Calculated properties

We ran PBEsol on r²SCAN+rVV10 geometries on a free-standing (001) film of 6 cation layers cut from polar orthorhombic (Pca21) HfO2 (polar axis c, with 1 × (NH2⁻ added on the positive face and H⁺ added on the negative face) per 26 Å² cell) (remark: not checked against measurements; sensitive to the arrangement of H) and found that its vacuum level step across the film (positive-polarization side minus negative-polarization side) is -1.27 eV.
We ran LDA on r²SCAN+rVV10 geometries on a substrate-free ZrO2 film with a thickness of 7 cation layers, cut parallel to the (101) plane of the polar Pca21 crystal (polar axis ∥ c, adsorbate-free) (remark: not checked against measurements; it may have no barrier to the lower form; only metastable) and found that its vacuum level step across the film (positive-polarization side minus negative-polarization side) is -1.30 eV.
We ran HSE06 on r²SCAN+rVV10 geometries on a substrate-free Hf0.5Zr0.5O2 film with a thickness of 8 cation layers, cut parallel to the (101) plane of the polar Pca21 crystal (c is the polar axis, cation planes alternate between Hf and Zr, in-plane strain +1.5% (biaxial), nothing adsorbed) (remark: not checked against measurements; it may have no barrier to the lower form; only metastable) and found that its vacuum level step across the film (positive-polarization side minus negative-polarization side) is -1.74 eV.
When a free-standing (0001) film of 3 cation layers cut from wurtzite (P63mc) AlN (2×2 cell, with 3 × (OH⁻ added on the positive face and H⁺ added on the negative face) per 33 Å² cell) is calculated with r²SCAN on r²SCAN+rVV10 geometries (remark: not checked against measurements; sensitive to the arrangement of H), the vacuum level step across the film (positive-polarization side minus negative-polarization side) is 0.85 eV.